Calculated properties

N_Si-Au_Si in Si (silicon) (net magnetization 1 μB (q = +1), 2 μB (q = 0)) was studied in r²SCAN (remark: the spin is unsure), where its mass-weighted lattice relaxation ΔQ between the +1 and 0 charge states equals 1.33 amu^½ Å and its largest atom displacement on changing charge state, +1/0 equals 0.08 angstrom.